ScMo3Fe8 [P3m1]
functional: r2SCAN
Fe–Fe nearest-neighbor distance: 2.39 Å
NN Mo–Fe separation: 2.70 Å
NN Sc–Fe separation: 2.84 Å

PtAuTe4 [C2/m]
functional: r2SCAN+rVV10
elastic stiffness C11: 113 GPa
elastic stiffness C12: 24.7 GPa
elastic stiffness C13: 36.9 GPa
elastic stiffness C22: 131 GPa
elastic stiffness C23: 62.3 GPa
elastic stiffness C33: 95.5 GPa

olivine-type magnesium thioaluminate
functional: r2SCAN
bulk/shear modulus ratio: 1.85
speed of longitudinal sound waves: 6.94 km/s
shear-wave speed cs: 3.89 km/s
average speed of sound: 4.33 km/s
Debye temperature θD: 481 K
theoretical minimum κL: 1.1 W m⁻¹ K⁻¹

Cs2CrCl6 [P63mc]
functional: r2SCAN+U+rVV10
magnetic moment at the Cr site: 2.07 μ_B

NiSi2P3 [Imm2]
functional: r2SCAN
EFG Vzz (Ni): -6.49 ×10²¹ V/m²
electric field gradient asymmetry η at the nickel nucleus: 0.97
magnitude of the Ni quadrupole coupling constant: 25.4 MHz
highest Ni NQR frequency: 14.6 MHz
EFG Vzz (Si): -1.17 ×10²¹ V/m²
electric field gradient asymmetry η at the silicon nucleus: 0.16

SrFe2AsN [Cmcm]
functional: r2SCAN
formation energy per atom: -0.6 eV/atom

BaPd6Ga4 [P-6m2]
functional: r2SCAN
unscreened plasma frequency: 3.65 eV
rms band velocity at the Fermi level: 4.61 ×10⁵ m/s
ρ0λ product: 19.0 ×10⁻¹⁶ Ω m²
minimum plasma energy ħω_p: 3.57 eV
largest principal value of ωp: 3.81 eV
ρλ product along the best axis: 16.2 ×10⁻¹⁶ Ω m²

Zr4CoGa3 [Pmm2]
functional: r2SCAN
elastic stiffness C44: 70.0 GPa
elastic stiffness C55: 63.2 GPa
elastic stiffness C66: 123 GPa